At the linear response in r2SCAN level, CaTi2N3 in P-3m1 shows a λ of 0.79.
At the DFT (r2SCAN) level, Al23B50 in P-1 shows a mass per unit volume of 3.09 g/cm^3, an energy above the convex hull of competing phases of -21 meV per atom, an E_coh per atom of 5.44 eV/atom and a D(EF) of 0.09 per eV per atom.
At the G₀W₀@r2SCAN level, Si2BP in P2221 shows a calculated G0W0 band gap used for the scissor correction of the spectrum of 0.68 eV and a calculated Eg^QP (G₀W₀) of 0.68 eV.
At the DD-RSH-CAM with spin-orbit coupling level, AlSb2Te2BrCl4 in C2/c shows a calculated band gap of 1.30 eV.
According to r2SCAN+rVV10, ordered Hg0.5Cd0.5Te in R3m has a mass per unit volume of 6.80 g/cm^3, an energy above the convex hull of competing phases of 4 meV per atom and an E_coh per atom of 2.10 eV/atom.
According to hybrid DFT (HSE06), ThNiSn in F-43m has a calculated band gap of 0.55 eV.
According to DFT (r2SCAN), VFeCo4Ga2 in P4/mmm has a calculated band gap of 0.00 eV.
According to DFT (r2SCAN), Y3HfN4 in Cmmm has an RMS Fermi velocity vF,rms of 9.28 10⁵ m/s, a plasma energy along the a direction of 4.95 eV, a b-axis plasma energy ħω_p of 4.74 eV and an ωp,c of 5.01 eV.
According to r2SCAN with independent particles and HSE06's gap, where absorption reaches 1 per μm, LaOSe in Cmce (remark: by direct transitions alone, 0.98 eV above the indirect gap) has a threshold energy hν for an absorption coefficient of 1 per micron of 2.38 eV.
At the time-dependent r2SCAN level, Y5BS4 in I4/m shows a position of the main maximum of −Im(1/ε) in TD-DFT of 18.3 eV.
At the DFT (r2SCAN) level, Pt5Ga3 in Cmmm shows a magnetic moment of 0.00 Bohr magnetons per atom.
According to Boltzmann equation in r2SCAN, with Sr's mass set to 300, SrZn2As2 in P-3m1 (temperature: 300, mass of: Sr, mass: 300.0) has a Γ_4ph/Γ_total of heat-carrying phonons at 300 K (r2SCAN, BTE, mass of one element changed) of 6.4 %, a κ-weighted median phonon MFP at 300 K with mass substitution on one element (Boltzmann transport, r2SCAN meta-GGA) of 70.1 nm, a lattice thermal conductivity along the a axis at 300 K from the Boltzmann transport equation in r2SCAN with the atomic mass of one element changed of 3.99 W/m·K, a phonon thermal conductivity along the b axis at T = 300 K from r²SCAN Boltzmann transport calculations with the mass of one atomic species modified of 3.99 W/m·K and a κph ∥ c (300 K, phonon BTE, DFT-r2SCAN, modified mass for one element) of 3.04 W/m·K.
According to r2SCAN+rVV10, BaGe2O5 in Cmce has a r2SCAN phonon thermal conductivity in the a direction at 300 K from Boltzmann transport theory of 7.61 W/m·K, a b-axis κl at T = 300 K obtained by solving the BTE with the r²SCAN functional of 6.18 W/m·K, a κL along c at 300 K (r2SCAN-BTE) of 2.85 W/m·K, a phonon mean free path at which the normalized cumulative κL reaches 0.5 (BTE with r2SCAN, T = 300 K) of 47.1 nm, an isotopically pure average lattice thermal conductivity at 300 K (r2SCAN, BTE) of 5.60 W/m·K and a four-phonon scattering fraction for heat-carrying modes at 300 K from the Boltzmann transport equation with r2SCAN of 4.0 %.
At the Boltzmann equation in r2SCAN+U level, SrMn2O(PO4)2 in C2 shows a wave-like tunneling fraction of the lattice thermal conductivity at 300 K from the Boltzmann transport equation with r2SCAN+U of 13.29 % and a r2SCAN+U BTE mode-averaged phonon linewidth normalized by frequency at 300 K of 2.61 %.
According to linear response in PBEsol, with spin-orbit coupling, tetragonal WSi2 has an EPC constant λ calculated with SOC of 0.080.
According to hybrid DFT (HSE06), RbCuHfTe3 in Pnma has an average volume per atom of 31.2 A^3/atom.